DFT results

We ran hybrid DFT (HSE06) on a (11-20)-oriented CuAgCo2 surface in R-3m (slab thickness = 3.9 Å) and found that its work function is 4.04 eV.
When a (001) film of NiPt (about 8 Å thick) is calculated with hybrid DFT (HSE06) (remark: doubtful: the cells may be in different spin or electronic states, so their differences needn't come from the stated change), the work function is 4.93 eV.